First-principles data

r²SCAN+rVV10 shifted to the HSE06 gap predicts that Cs2HfS6Tm2 (space group C2/m) has a static refractive index n(0) of 2.21, a high-frequency dielectric constant of 4.87, a real part of the complex refractive index at 589 nm of 2.32, an optical anisotropy Δn in the long-wavelength limit of 0.115, a birefringence (λ = 589 nm) of 0.154 and a νd of 13.